First-principles data

Compound	Case	Functional	Remark	BDE at 0 K [eV]
the gas-phase dissociation AlMe3(PMe3) → AlMe2(PMe3) + CH3	-	B2GP-PLYP-D3(BJ)//ωB97X-D3(BJ)	not checked against measurements	3.51
gas-phase dissociation GeH(NMe2)2 → GeH(NMe2) + NMe2	-	r²SCAN-D4//ωB97X-D3(BJ)	not checked against measurements	1.26
splitting of a free CrOBr molecule into neutral CrO and Br fragments	-	PBE0-D3(BJ)//ωB97X-D3(BJ)	not checked against measurements	3.65
gas-phase dissociation SiMe2(OH) → SiMe2 + OH	-	ωB97M-V//ωB97X-D3(BJ)	not checked against measurements	4.18
loss of one Ga atom from Ga(AsH3) to give AsH3 in the gas phase	-	CCSD(T)//ωB97X-D3(BJ)	not checked against measurements	0.10
gas-phase dissociation MeN=CH2 → CH2NCH2 + H	parent molecule: N-methylmethanimine	r²SCAN-D4//ωB97X-D3(BJ)	not checked against measurements	3.43
gas-phase dissociation Cu(acac)(PH3) → Cu(acac) + PH3	acac: acetylacetonato	r²SCAN-D4//ωB97X-D3(BJ)	not checked against measurements	1.67
gas-phase dissociation Sn(CH2SiMe3)Cl3 → SnCl3 + CH2SiMe3	-	r²SCAN-D4//ωB97X-D3(BJ)	not checked against measurements	2.70
gas-phase dissociation PMe2(iPr) → PMe2 + iPr	-	B2GP-PLYP-D3(BJ)//ωB97X-D3(BJ)	not checked against measurements	2.83
removal of C2H4 from gaseous CoCl2(C2H4) to leave CoCl2	-	CCSD(T)//ωB97X-D3(BJ)	not checked against measurements	0.58
reaction MnH(g) → Mn(g) + H(g)	-	B2GP-PLYP-D3(BJ)//ωB97X-D3(BJ)	not checked against measurements; a ground state's spin is unsure	1.44
gas-phase dissociation TiCp(OMe)3 → TiCp(OMe)2 + OCH3	-	ωB97M-V//ωB97X-D3(BJ)	not checked against measurements	3.35
splitting of a free TaHCl2 molecule into neutral TaCl2 and H fragments	-	B2GP-PLYP-D3(BJ)//ωB97X-D3(BJ)	not checked against measurements; a ground state's spin is unsure	3.01
the gas-phase dissociation AlCl3(C2H4) → AlCl3 + C2H4	-	r²SCAN-D4//ωB97X-D3(BJ)	not checked against measurements	0.58
splitting of a free CCl3I molecule into neutral CCl3 and I fragments	-	CCSD(T)//ωB97X-D3(BJ)	not checked against measurements	1.63
splitting of a free POBr3 molecule into neutral PBr3 and O fragments	-	r²SCAN-D4//ωB97X-D3(BJ)	not checked against measurements	5.19
gas-phase dissociation TaEtCl → TaEt + Cl	-	ωB97M-V//ωB97X-D3(BJ)	not checked against measurements; a ground state's spin is unsure	5.19
the gas-phase dissociation IrO2(OH)2 → IrO2(OH) + OH	-	PBE0-D3(BJ)//ωB97X-D3(BJ)	not checked against measurements	1.72
gas-phase dissociation AlH(OEt) → AlH + OEt	-	B2GP-PLYP-D3(BJ)//ωB97X-D3(BJ)	not checked against measurements; a structure keeps a stray imaginary mode	3.50
splitting of a free SFBr molecule into neutral SF and Br fragments	-	ωB97M-V//ωB97X-D3(BJ)	not checked against measurements	2.26
gas-phase dissociation NiCl2(NMe3) → NiCl2 + NMe3	-	PBE0-D3(BJ)//ωB97X-D3(BJ)	not checked against measurements	1.36
the gas-phase dissociation Mo(OEt) → Mo + OEt	-	B2GP-PLYP-D3(BJ)//ωB97X-D3(BJ)	not checked against measurements; a structure keeps a stray imaginary mode	3.15
the gas-phase dissociation RuCpMe → RuMe + Cp	-	PBE0-D3(BJ)//ωB97X-D3(BJ)	not checked against measurements	3.73
the gas-phase dissociation ZnH(OSiMe3) → Zn(OSiMe3) + H	-	r²SCAN-D4//ωB97X-D3(BJ)	not checked against measurements	3.43